* CaIr$_{2}$O$_{5}$ (Pm): DFT (r2SCAN) formation energy -1.47 eV atom⁻¹
* TaAs2 (P21/c): DFT (r2SCAN) formation energy -0.10 eV atom⁻¹
* Co$_{3}$Ag$_{3}$Sb$_{4}$ (C2/m): r2SCAN+rVV10 formation energy 0.03 eV atom⁻¹
* Fe$_{15}$Pd (Pm$\bar{3}$m): DFT (r2SCAN) formation energy -0.02 eV atom⁻¹
* CsGaPo$_{2}$ (C2/c): r2SCAN+rVV10 formation energy -0.69 eV atom⁻¹
* TiV$_{6}$CrRu$_{8}$ (Pm$\bar{3}$m): DFT (r2SCAN) formation energy -0.32 eV atom⁻¹
* V3Sb2 (P21/m): r2SCAN+rVV10 formation energy -0.24 eV atom⁻¹
* Mo$_{3}$Co$_{4}$ZnGe$_{4}$ (I$\bar{4}$2m): r2SCAN+rVV10 formation energy -0.15 eV atom⁻¹
* AgTiVO$_{5}$ (Pnma): DFT (r2SCAN) formation energy -2.38 eV atom⁻¹
* Fe3Ni3Sb4 (Pm): r2SCAN+rVV10 formation energy -0.15 eV atom⁻¹
* PdCrSe$_{3}$ (P2/m): HSE06+D3 formation energy -0.58 eV atom⁻¹
* In$_{3}$N (P3m1): DFT (r2SCAN) formation energy 0.04 eV atom⁻¹
* IrVO$_{3}$ (Pm): r2SCAN+U formation energy -1.72 eV atom⁻¹
* Ti$_{3}$WN$_{6}$ (P4/nmm): DFT (r2SCAN) formation energy -1.24 eV atom⁻¹
* Ti2MnFeRuCu (P4/nmm): DFT (r2SCAN) formation energy -0.34 eV atom⁻¹
* U$_{3}$N$_{5}$ (C2/c): DFT (r2SCAN) formation energy -1.65 eV atom⁻¹